{"formula": "initially bare CoSi2(111), ending in a Si-Co-Si trilayer, after adsorbing 0.9 Br per nm²", "case": "reaction Br(g) → Br(surface), 1.10 nm² cell", "xc": "r²SCAN+rVV10", "remark": "not checked against measurements", "cumulative average reaction energy up to this coverage, starting from zero [eV]": -3.06}
{"formula": "borophosphosilicate glass (Si28B6P4O75, B:P:Si = 3:2:14)", "case": "reaction P=O + HCl → P(Cl)-OH of one molecule with one P=O bond, one 1.45 Å P=O double bond selected for low transition-state and low product energies, attacked P with 4 O neighbours, its double-bonded O with 1 P neighbours", "xc": "r²SCAN+rVV10", "remark": "the glass is a bond-switching model", "ZPE correction to the energy of the reactant complex (relative to the isolated molecule and pristine glass) [eV]": 0.05, "ZPE correction to the TS energy (relative to the gas-phase molecule and the empty glass) [eV]": 0.10, "ZPE correction to ΔE_rxn (relative to the separated gas molecule and glass) [eV]": 0.15}